r2SCAN run on Cu2HgSiS4 (Pmn21), As substituting for Hg, 1 in 4 finished: lattice parameter along the a axis = 7.745 angstrom, lattice constant b = 6.345 angstrom, cell parameter along the c axis = 6.278 angstrom, mean dopant–neighbour distance over the 4 closest atoms = 2.626 angstrom, ΔV/V (per-atom volumes) = 0.360 %
PBEsol run on Ag3Cu2 (I4/mmm), Au substituting for Cu, 1 in 10 finished: ΔE_sub = -0.27 eV
HSE06 run on cubic Li3LaNb4O12 (Im-3), substitutional Zr on the Nb site, 1 of 8 replaced finished: DOS within ~0.4 eV of EF = 0.142 states/eV per atom
MGGAC run on V5B2P (I4/mcm), neutral P-on-V antisite (14-fold site), 32-atom cell finished: DOS within ~0.4 eV of EF = 0.437 states/eV per atom
HSE06 run on trigonal La2Pt3PdSn2 (P3m1) finished: DOS within ~0.2 eV of EF = 0.443 states/eV per atom
HSE06 run on Zr9Si15Ge2C22 (P3), close pair finished: calculated energy gap between occupied and unoccupied states = 0.053 eV, max. atomic spin moment ms = 0.000 μ_B
PBEsol run on SrH4N2 (Fddd), Sc substituting for Sr, 1 in 4 (remark: doubtful: it relaxed to a cell whose proportions differ from the given one's by over 8%) finished: total spin magnetic moment of the cell = 0.333 μ_B, max. atomic spin moment ms = 0.009 μ_B
HSE06 run on tetragonal Na3LiBe4Sb4 (I4mm) finished: E_form = -0.23 eV atom⁻¹
r2SCAN run on tetragonal Sc2AgGa2 (P4/mbm), neutral H interstitial, 30-atom simulation cell finished: largest host-atom relaxation distance = 0.059 angstrom
PBEsol run on ScHf2B6 (P-31m), neutral B vacancy, 27-atom cell, from the pure elements finished: ΔEf = 4.08 eV
HISS run on rhombohedral In2Ga2STe3 (R3m), (11-20) surface, d_slab = 4.1 Å finished: IP = 5.68 eV
r2SCAN run on tetragonal Zr4CuP (P4/mcc), neutral P antisite on the Cu site, 24-atom simulation cell finished: mean outward relaxation of the nearest neighbours around the defect = -0.014 angstrom, largest host-atom relaxation distance = 0.039 angstrom
r2SCAN run on rhombohedral MgHf2Rh4Zn (R-3m), neutral Rh vacancy (next to 4 Hf, 1 Mg and 3 Zn), 32-atom supercell, referenced to the pure elements finished: ΔEf = 2.57 eV
r2SCAN run on tetragonal Mg3WPt12 (P4/mmm), substitutional Ca on the Mg site (site 1 of 2), 1 of 6 replaced finished: ΔE_sub = 0.06 eV
r2SCAN run on Sr4In2Ga, (10-11) surface slab, ~14 Å thick, indexed on the ordered crystal's axes, outermost Sr replaced by Ca finished: DOS within ~0.2 eV of EF = 0.941 states/eV per atom
HSEsol run on orthorhombic BaBi2O6 (Fddd), (010) surface, d_slab = 4.0 Å finished: EA = 4.84 eV